DFT results

| Formula | Space group | System | Functional | Average volume per atom [Å^3/atom] |
|---|---|---|---|---|
| Li₃MnNi₂O₆ | C2/m, No. 12 | - | PBE+U | 8.9 |
| Fe2CoPtNi8 | Amm2 | -3.6% uniaxial strain along [001] | PBEsol | 10.8 |